Computed values

With r2SCAN, we obtain for orthorhombic Nb2Ru3Sn [#65] an interband ε2 (0.5 eV) of 33, an interband ε2 (0.75 eV) of 22, an interband ε2 (1 eV) of 17, an interband ε2 (1.25 eV) of 18, an interband ε2 (1.5 eV) of 23 and an interband ε2 (2 eV) of 38.